Crystal & Space group & Case & Functional & Remark & Result \\
\hline
nickel beryllium silicide (Ni$_4$Be$_3$Si$_3$) & No. 156 & - & r2SCAN & - & r2SCAN resistivity of a square wire of width 8 nm at room temperature 17.3 μΩ-cm \\
LaAgI$_4$O$_{12}$ & No. 9 & - & r²SCAN+D4 & - & formation energy -0.90 eV atom⁻¹ \\
lithium calcium iron nitride (LiCaFeN$_2$) & No. 14 & - & r2SCAN & - & calculated density 3.79 g/cm3; E$_{compound}$ − E$_{competing}$ phases -43 meV/atom; crystal binding energy relative to isolated atoms 4.33 eV atom⁻¹ \\
lithium cadmium oxide (Li$_5$Cd$_2$O$_4$) & No. 13 & - & a calculation of effective masses (r²SCAN on HSE06's structure, without spin-orbit coupling) & or more & highest hole effective mass in any crystal direction 50 mₑ \\
barium calcium zirconium oxide (BaCaZr$_2$O$_6$) & No. 44 & - & r2SCAN & - & volume 14.0 Å^3/atom \\
Pb$_2$Cs$_2$ClF$_5$ & No. 44 & - & HSE06 & - & calculated direct band gap 4.27 eV \\
cesium copper titanium selenide (Cs$_2$Cu$_2$TiSe$_4$) & No. 132 & - & r2SCAN & - & calculated density 5.05 g/cm3; E$_{compound}$ − E$_{competing}$ phases -54 meV/atom; crystal binding energy relative to isolated atoms 3.80 eV atom⁻¹ \\
yttrium scandium chloride (YScCl$_6$) & No. 146 & - & HSE06 & - & calculated energy gap 5.46 eV \\
lithium germanide (Li$_3$Ge) & No. 225 & - & r²SCAN, for the best-conducting or the mean polarisation & - & energy ħω_pl of the lowest plasma resonance (highest-conductivity or mean polarisation) 2.34 eV \\
potassium hexachlorostannate & No. 148 & - & r²SCAN+rVV10 & - & calculated direct band gap 3.11 eV \\
Zr-Ti-Nb compound ZrTi$_6$Nb & No. 160 & - & r²SCAN, from the Fermi surface & - & ⟨ω$_p$⟩ 3.10 eV \\
Ag3NbS4 & P-43m & temperature: 300, bands: hse06, doping: 19 & Boltzmann transport with scattering in proportion to the density of states (r²SCAN's bands fitted to HSE06's, with spin-orbit coupling) & - & Seebeck coefficient α at room temperature for 10¹⁹ cm⁻³ electron doping with relaxation time τ ∝ 1/DOS -377 uV/K; thermoelectric power for 10¹⁹ holes/cm³ at room temperature in the DOS scattering model 242 uV/K \\
LaThBeSi3 & Imm2 & - & r2SCAN & - & ρ$_{ph}$(300 K) along the best-conducting direction (r2SCAN) 12.21 μΩ-cm; maximum-to-minimum directional resistivity ratio from the r²SCAN functional 2.04; ρ$_{ph}$(77 K) from Ziman's formula with r2SCAN 2.09 μΩ-cm; temperature coefficient of the phonon-limited resistivity at room temperature 0.40 % per K; Drude relaxation time at room temperature (r2SCAN) 17.5 fs; r2SCAN plasma frequency 3.94 eV \\
NaBe2As2 & I4/mmm & - & r²SCAN+rVV10 & - & volume 17.1 Å^3/atom \\
rubidium calcium sulfide (Rb$_2$CaS$_2$) & No. 72 & - & r²SCAN+rVV10 & - & calculated density 2.69 g/cm3; E$_{compound}$ − E$_{competing}$ phases 84 meV/atom; crystal binding energy relative to isolated atoms 3.65 eV atom⁻¹ \\
Ba-Ca-Pd compound BaCaPd & No. 107 & wavelength: 532, thickness: 10 & PBEsol, for the best-conducting or the mean polarisation & - & energy ħω_pl of the lowest plasma resonance (highest-conductivity or mean polarisation) 8.74 eV \\